DFT results

ordered SnS0.25Se0.25Te0.5 (Cmmm) was studied in r²SCAN, where its density equals 5.947 g/cm³, its mean distance to the nearest neighbour equals 3.025 Å, its lattice constant a equals 8.717 Å, its lattice constant b equals 12.35 Å, its lattice constant c equals 4.363 Å and its mean distance from the Sn site to its 6 nearest neighbours equals 3.086 Å.

Within r²SCAN, PbInPd4Mn2 (R-3m) is found to have a density of 10.64 g/cm³, a mean distance to the nearest neighbour of 2.737 Å, a lattice constant a of 4.545 Å, a lattice constant c of 22.46 Å and a mean distance from the Pb site to its 8 nearest neighbours of 2.823 Å.

Pd5Cu4Ge2Sb (P3m1) was studied in PBEsol, where its density equals 10.18 g/cm³, its mean distance to the nearest neighbour equals 2.506 Å, its lattice constant a equals 4.216 Å, its lattice constant c equals 11.16 Å and its mean distance from the Pd site to its first shell of neighbours equals 2.815 Å.

Within r²SCAN, AuYTe2 (R-3m) is found to have a density of 7.807 g/cm³, a mean distance to the nearest neighbour of 3.048 Å, a lattice constant a of 4.409 Å, a lattice constant c of 20.51 Å and a mean distance from the Y site to its 6 nearest neighbours of 3.104 Å.